[PBE0-D3(BJ)//ωB97X-D3(BJ)] gas-phase protolysis Si(CH3)3(N(CH3)2) + HCl → SiCl(CH3)2(N(CH3)2) + CH4 (remark: the same calculation in ωB97M-V missed its lab check on activation energies): singlet TS enthalpy relative to isolated reactants (T = 298 K) = 110.8 kJ mol⁻¹
[ωB97M-V//ωB97X-D3(BJ)] the gas-phase ligand exchange Ru(C2H5)Cp(CO)2 + AlH3 → RuHCp(CO)2 + AlH2(C2H5) (remark: not checked against measurements): singlet TS enthalpy relative to isolated reactants (T = 298 K) = 95.8 kJ mol⁻¹
[CCSD(T)//ωB97X-D3(BJ)] the gas-phase silylation MoF6 + Si2H6 → Mo(SiH3)F5 + SiH3F (remark: not checked against measurements; its basis overbinds saddles with such heavy atoms, so the barrier is probably too low): singlet TS enthalpy relative to isolated reactants (T = 298 K) = 166.7 kJ mol⁻¹
[r²SCAN-D4//ωB97X-D3(BJ)] oxidative-addition channel of the gas-phase Ir(acac)(CO)2 + NH3 reaction leading to IrH(acac)(NH2)(CO)2, acac: acetylacetonate (remark: the same calculation in ωB97M-V missed its lab check on activation energies): singlet TS enthalpy relative to isolated reactants (T = 298 K) = 143.8 kJ mol⁻¹
[ωB97M(2)//ωB97M-V] the gas-phase reaction Mo(OtBu)4 → Mo(OH)(OtBu)3 + Me2C=CH2 (remark: not checked against measurements; the functionals disagree widely; a ground state's spin is unsure; the program warned about an electronic state; the products need a change of spin): enthalpy of activation at 298 K (one step) = 227.2 kJ mol⁻¹
[ωB97M(2)//PBE0-D3(BJ)] gas-phase reaction Ru(Me-amd)2(CO)2 + NH3 → Ru(NH2)(Me-amd)(CO)2 + HMe-amd, Me-amd: N,N'-dimethylacetamidinato (remark: not checked against measurements; the saddle lies below the separated products; the reactants first form a complex; the barrier from the reactants' complex may be much higher): single-step enthalpy of the transition state relative to separated reactants at 298 K = -11.0 kJ mol⁻¹
[optB88-vdW//PBE0-D3(BJ)] gas-phase reaction Al(Me-amd)(CH3)2 → Al(CH3NC(CH2)NCH3)(CH3) + CH4, Me-amd: N,N'-dimethylacetamidinate (remark: the same calculation in ωB97M-V missed its lab check on main-group barriers): activation enthalpy at 298 K (one step) = 234.6 kJ mol⁻¹
[CCSD(T)//PBE0-D3(BJ)] the gas-phase reaction OsCp2 + H2O → OsCp(OH) + CpH (remark: not checked against measurements; the saddle lies below the separated products; the barrier from the reactants' complex may be much higher): single-step enthalpy of the transition state relative to separated reactants at 298 K = 223.0 kJ mol⁻¹